Within r²SCAN+rVV10//rev-vdW-DF2, CCHCHCHC(C)CHC(a) → CCHC(C)CHCCHC(a) + H(a) on the Ru(10-11) facet (remark: the same calculation in rev-vdW-DF2 missed its lab check) is found to have an Ea from the adsorbed reactant of 0.88 eV.

the elementary step cyclo[C(CH2CH3)CH2CH2CH2CH2CH2]* → cyclo[C(CH2CH3)CH2CH2CH2CH2CH]* + H* on the Mo(111) surface was studied in RPBE//rev-vdW-DF2, where its Ea from the adsorbed reactant equals 0.41 eV.

BCl2(a) → BCl(a) + Cl(a) on the Rh(211) facet was studied in optB88-vdW//rev-vdW-DF2 (remark: the same calculation in rev-vdW-DF2 missed its lab check), where its Ea from the adsorbed reactant equals 0.00 eV.